* aqueous [Co(NH3)3(OH)]⁺, tetrahedral, quartet: B3LYP-D4/C-PCM with 12 explicit outer waters mean Co–N(ammine) distance 2.058 Å, average Co–OH bond length 1.948 Å, number of hydrogen bonds donated to outer-sphere water molecules 7, number of H-bonds accepted from outer-shell waters 2
* Co(NH₃)₂(OH)(H₂O)₃⁺ (aq), six-coordinate octahedral, total spin 3/2: B3LYP-D4/C-PCM with 12 explicit outer waters mean Co–N(ammine) distance 2.158 Å, average Co–OH bond length 2.068 Å, mean Co–O(H2O) bond length 2.196 Å, number of hydrogen bonds donated to outer-sphere water molecules 6, number of H-bonds accepted from outer-shell waters 4